the aqueous cleavage of the Si-As bond of SiH2(OH)-AsH2 (a cluster model of arsenic-doped silicon) by HF (3 further explicit waters, etchant at 1 mol/L, associative path) was studied in B3LYP-D4/C-PCM (remark: this method missed its lab check), where its Gibbs energy change at 25 °C on going from the structure at the foot of the ωB97M-V barrier to the one at its top equals 64.2 kJ/mol.
An F atom (bonded to Si of the surface; accepting an H bond from O) of reacted F2 (split into F (on Si) and HF (with H from the slab, with no bond to the surface)) on 4H-SiC(0001), with one OH on each top Si atom (coverage 1.02 per nm²) was studied in HSE06 ΔSCF on r²SCAN+rVV10 geometries (remark: not checked against measurements; an idealized termination; other products may be lower), where its F 1s BE shift (reference: F attached to F in F₂ vapor) equals -5.95 eV.
Lithium in an interstitial position in hafnium oxide (HfO₂) [No. 137] was studied in HSE06 (remark: the carriers may be the host's own; a lower state may be missing; a further charge may be stable; this method missed its lab check), where its only stable charge state equals 1 e.
Within vdW-DF2, Hf(OEt)4 adsorbed on TiN(111), with a full layer of O in the places of the next N (coverage 0.68 per nm², intact) (remark: an idealized termination; at best metastable, as a reacted form is lower in r2SCAN+rVV10; a bond of the surface opens) is found to have a closest bonding distance of adsorbate O to surface Ti of 1.98 Å.
Within HSE06-D3(BJ)//r²SCAN+rVV10, the reaction GaI* + F* + HI(g) → GaI2* + HF(g) at a top Ga atom (originally bonded to 3 F and 2 O) on fluorinated β-Ga₂O₃(010) with 11.6 F/nm² (cell area 1.37 nm²) (remark: not checked against measurements; a state may be metastable; the surface is metastable, as it has a lower form) is found to have a reaction energy of the ligand's uptake of 0.06 eV.
the gas-phase reaction Zr(NMe2)3(acac) → Zr(NMe2)2(acac) + NMe2 (acac: acetylacetonato) was studied in ωB97M(2)//PBE0-D3(BJ) (remark: not checked against measurements), where its bond strength as the dissociation enthalpy at T = 298 K equals 315.8 kJ/mol.
Within r²SCAN+rVV10, the reaction O-H* + Ti(OiPr)4 → O-Ti(OiPr)3* + iPrOH (first ligand exchange) on non-crystalline Ta₂O₅ with 4.7 surface OH per nm² (surface supercell of 1.27 nm²) (remark: one patch of a glass that a learned potential made) is found to have a zero-point energy correction to the activation energy from the adsorbed state of -0.11 eV, a ZPE(TS) − ZPE(separated reactants) of -0.07 eV, a ΔZPE_ads before reaction of 0.04 eV and a ZPE correction to the reaction energy, separated reactants → separated products of 0.04 eV.
The reaction HfCl4 → HfCl3* + Cl* (opening one of the surface's Si-O bonds) on Si-H-terminated α-cristobalite SiO₂(101) (4.9 groups/nm²) (supercell area of 1.63 nm²) was studied in r²SCAN+rVV10, where its q_Bader of the reacting Si atom at the transition state equals 3.21 e, its q_Bader of the reacting O atom at the transition state equals -1.57 e, its q_Bader of the reacting Hf atom at the transition state equals 2.44 e and its q_Bader of the reacting Cl atom at the transition state equals -0.77 e.